r2SCAN meta-GGA run on hexagonal UZr2 (P-6m2) finished: mass density = 10.10 g cm⁻³, energy above the convex hull of competing phases = 155 meV/atom, cohesive energy per atom = 5.46 eV per atom, density of states at the Fermi energy = 1.24 per eV per atom; vs measured: UZr2 (P6/mmm): density 10.3 g/cm³
r2SCAN meta-GGA run on orthorhombic W2ReCo (Cmcm) finished: total magnetic moment per atom = 0.58 Bohr magnetons per atom